First-principles data

| crystal | space group | experiment | theory | computed energy gap [eV] |
|---|---|---|---|---|
| hexagonal YMgAg | P-62m | - | DFT (r2SCAN) | 0.00 |
| rhombohedral NaCu4Sb2 | R-3m | - | rev-vdW-DF2 | 0.00 |
| orthorhombic BiScO4 | Cmmm | - | hybrid DFT (HSE06) | 1.93 |
| zeta-Nb2O5 | - | Nb2O5 (amorphous): band gap 3.4 eV | hybrid DFT (HSE06) | 4.11 |
| trigonal MgZn4Te5 | P3m1 | - | G0W0 with spin-orbit coupling | 2.29 |
| monoclinic NiV2O6 | P21/c | - | r2SCAN+U | 2.04 |
| MoAlGe | Fdd2 | - | DFT (r2SCAN) | 0.00 |
| tetragonal SrAcCrO4 | I4mm | - | DFT (r2SCAN) | 2.30 |